When 4-layer WS$_2$ with AbA BcB AbA BcB stacking (sites lettered from the bottom, anions in capitals) is calculated with r2SCAN+rVV10 (remark: not checked against measurements), the V_2 − V_1 (mean electrostatic potential at each layer's atoms, layers numbered from the bottom) is -46.1 mV, the interlayer charge transfer (electrons moving from layer 1 up to layer 2) is 1.62 ×10¹² cm⁻², the V_3 − V_2 (mean electrostatic potential at each layer's atoms, layers numbered from the bottom) is 54.0 mV, the interlayer charge transfer (electrons moving from layer 2 up to layer 3) is -1.73 ×10¹² cm⁻², the V_4 − V_3 (mean electrostatic potential at each layer's atoms, layers numbered from the bottom) is -60.4 mV and the interlayer charge transfer (electrons moving from layer 3 up to layer 4) is 1.73 ×10¹² cm⁻².
We ran rev-vdW-DF2 with spin-orbit coupling on 4-layer WSe$_2$ with AbA BcB CaC AbA stacking (sites lettered from the bottom, anions in capitals) (remark: not checked against measurements) and found that its V_2 − V_1 (mean electrostatic potential at each layer's atoms, layers numbered from the bottom) is -42.5 mV, its V_3 − V_2 (mean electrostatic potential at each layer's atoms, layers numbered from the bottom) is -53.2 mV and its V_4 − V_3 (mean electrostatic potential at each layer's atoms, layers numbered from the bottom) is -61.5 mV.
When AbA/CaC/BcB/CbC-stacked 4-layer MoSe$_2$ (sites lettered from the bottom, anions in capitals) is calculated with rev-vdW-DF2 with spin-orbit coupling (remark: not checked against measurements), the V_2 − V_1 (mean electrostatic potential at each layer's atoms, layers numbered from the bottom) is 63.4 mV, the V_3 − V_2 (mean electrostatic potential at each layer's atoms, layers numbered from the bottom) is 53.2 mV and the V_4 − V_3 (mean electrostatic potential at each layer's atoms, layers numbered from the bottom) is -9.0 mV.
When a 5-layer-thick MoS$_2$ nanosheet stacked as AbA BcB CaC AbA BcB (sites lettered from the bottom, anions in capitals) is calculated with rev-vdW-DF2 (remark: not checked against measurements), the V_2 − V_1 (mean electrostatic potential at each layer's atoms, layers numbered from the bottom) is -52.8 mV, the V_3 − V_2 (mean electrostatic potential at each layer's atoms, layers numbered from the bottom) is -63.0 mV, the V_4 − V_3 (mean electrostatic potential at each layer's atoms, layers numbered from the bottom) is -63.2 mV and the V_5 − V_4 (mean electrostatic potential at each layer's atoms, layers numbered from the bottom) is -71.2 mV.
When a 5-layer stack of BN in Ab Bc Ab Ba Ab stacking (sites lettered from the bottom, anions in capitals) is calculated with DFT (LDA) (remark: not checked against measurements), the V_2 − V_1 (mean electrostatic potential at each layer's atoms, layers numbered from the bottom) is 157.7 mV, the V_3 − V_2 (mean electrostatic potential at each layer's atoms, layers numbered from the bottom) is -139.2 mV, the V_4 − V_3 (mean electrostatic potential at each layer's atoms, layers numbered from the bottom) is -2.7 mV and the V_5 − V_4 (mean electrostatic potential at each layer's atoms, layers numbered from the bottom) is -17.0 mV.
When a 4-layer stack of InSe in AbbA BccB CaaC BccB stacking (sites lettered from the bottom, anions in capitals) is calculated with optB86b-vdW (remark: not checked against measurements), the V_2 − V_1 (mean electrostatic potential at each layer's atoms, layers numbered from the bottom) is 10.2 mV, the V_3 − V_2 (mean electrostatic potential at each layer's atoms, layers numbered from the bottom) is -9.4 mV and the V_4 − V_3 (mean electrostatic potential at each layer's atoms, layers numbered from the bottom) is -8.2 mV.
When a stack of α-In2Se3-type In2S3 (fourfold side up), α-In2Se3-type In2S3 (fourfold side up) and α-In2Se3-type In2S3 (fourfold side down) (bottom to top) in AcBbA BaCcB CaAbC stacking (sites lettered from the bottom, anions in capitals) is calculated with rev-vdW-DF2 (remark: not checked against measurements; rough, as the gap is nearly or fully closed), the V_2 − V_1 (mean electrostatic potential at each layer's atoms, layers numbered from the bottom) is 1143.8 mV and the V_3 − V_2 (mean electrostatic potential at each layer's atoms, layers numbered from the bottom) is -115.6 mV.
When a 7-layer stack of H-MoTe2 in AbA BcB CaC AbA BcB CaC AbA stacking (sites lettered from the bottom, anions in capitals) is calculated with HSE06 on r2SCAN+rVV10 geometries (remark: not checked against measurements), the V_2 − V_1 (mean electrostatic potential at each layer's atoms, layers numbered from the bottom) is -43.2 mV, the V_3 − V_2 (mean electrostatic potential at each layer's atoms, layers numbered from the bottom) is -53.0 mV, the V_4 − V_3 (mean electrostatic potential at each layer's atoms, layers numbered from the bottom) is -53.5 mV, the V_5 − V_4 (mean electrostatic potential at each layer's atoms, layers numbered from the bottom) is -53.5 mV, the V_6 − V_5 (mean electrostatic potential at each layer's atoms, layers numbered from the bottom) is -53.4 mV and the V_7 − V_6 (mean electrostatic potential at each layer's atoms, layers numbered from the bottom) is -59.1 mV.